Calculated properties

[DFT-PBEsol] zinc tin antimonide (ZnSnSb2) in I-42d, tetragonal, (001) plane strained biaxially by +1.2%: relative change in the (001) interplanar spacing = -1.269 %
[GFN1-xTB (tight binding)] GeSi11 in P3m1, trigonal: bulk modulus K = 83 GPa
[GLLB-SC] Ga2Al2SbAs3 in Fmm2, orthorhombic, under 4 GPa: calculated Eg (direct) = 1.493 eV
[DFT-PBE] In2ScAlN4 in I-42m, tetragonal, in the unit cell of In2GaAlN4: effective mass of electrons = 0.25 m_0